formula; space group; functional; result
tetragonal Hf2MnCoIr2Al2; P-4m2; r2SCAN meta-GGA; "Mn-projected spin moment magnitude from a calculation with spin-orbit coupling 3.68 Bohr magnetons; Co-projected spin moment magnitude from a calculation with spin-orbit coupling 1.61 Bohr magnetons; spin contribution to the total magnetic moment with SOC 2.11 μB per formula unit"
monoclinic Cs2YPaSe4; P2/m; r²SCAN+rVV10; Pa-projected spin moment magnitude from a calculation with spin-orbit coupling 1.22 Bohr magnetons